compound & theory & remark & d-band centre of top-layer Cu relative to the Fermi level [eV] \\
\hline
Al-substituted Cu(100) with 25% Al in the first atomic layer & r2SCAN+rVV10 & the added element's arrangement is assumed & -2.74 \\